AlPTeSe<sub>3</sub> (P1, triclinic) by PBEsol → enthalpy of formation -0.3 eV/atom